Compound	Theory	Remark	Electron barrier from the first layer into the second [eV]
interface of BaTi0.25Hf0.75O3 with BaGe0.25Sn0.75O3 grown on BaGe0.25Sn0.75O3(001)	a dielectric-dependent hybrid+SOC	this method failed a lab check: barrier for electrons	-1.99